First-principles data

BiF4Li (I4_1/amd, #141) was studied in GGA-PBEsol, where its effective mass of electrons equals 1.02 m_e.
AuSnSr (P6_3/mmc, #194) was studied in GGA-PBEsol (remark: doubtful: it relaxed to a cell whose proportions differ from the given one's by over 8%), where its ΔH_f equals -0.7 eV atom⁻¹.
Within HSE, GeSi7 (I-42m, #121) (+3% (001) biaxial strain) is found to have a calculated direct gap E_g,dir of 0.829 eV.
Measurements on unstrained MoO3 (Pnma) find a static permittivity of 20 (300 K, average over directions). beta′-MoO3 (+6.75% [010]/[001] shear strain) was studied in GGA-PBEsol, where its static ε_r equals 36.
FeNiPt2 (P4/mmm, #123) (under biaxial strain of +1% in the (001) plane, other dimensions fixed) was studied in DFT-LDA, where its density of states N(E) averaged over approximately E_F ± 0.2 eV equals 1.073 states/eV per atom, its average electron speed at the Fermi level equals 2.828 10⁵ m/s, its electron spin polarization in an energy window around E_F equals -55.36 %, its largest on-site spin moment equals 2.975 Bohr magnetons, its strain energy E_s equals 4.464 meV/atom and its avg. in-plane stress (+ = tension) equals 5.621 GPa.
Within r2SCAN+SOC, LuRu (Pm-3m, #221) is found to have a density of states N(E) averaged over approximately E_F ± 0.2 eV of 0.953 states/eV per atom, an average electron speed at the Fermi level of 5.174 10⁵ m/s, a Drude plasma energy ħω_p averaged over directions of 7.238 eV and a direction-averaged ρλ of 7.056 10⁻¹⁶ Ω m².
Br4FeLi (I-4, #82) (cell parameters taken from LiFeCl4) was studied in HISS (remark: doubtful: it relaxed to a cell whose proportions differ from the given one's by over 8%), where its largest on-site spin moment equals 4.071 Bohr magnetons.
As2Ba3O8 (R-3m, #166) (cell parameters taken from Ba3Ta2O8) was studied in DD-RSH-CAM, where its calculated electronic band gap equals 7.8 eV.